W$_{3}$Mo [R-3m], +2.4% biaxial strain in the (11-20) plane | DFT (r2SCAN) | cell volume per atom 16.4 Å3/atom